{"formula": "bare Mo(110) surface", "case": "MoO2Cl2 adsorbed on a full inhibitor layer of isopropanol (bound by iPrOH → C3H7O* + ½ H2; 3.9 per nm²), less one molecule per cell,, 1.54 nm² periodic slab model", "xc": "r2SCAN+rVV10", "remark": "the inhibitors move aside, over an unknown barrier", "shortest distance from the molecule's O to the surface's Mo [Å]": 2.12, "shortest distance from the molecule's Mo to the surface's Mo [Å]": 2.63, "height of the precursor's Mo above the undisturbed layer's top heavy atom [Å]": -1.4, "net Bader charge of the adsorbed molecule [e]": -2.00}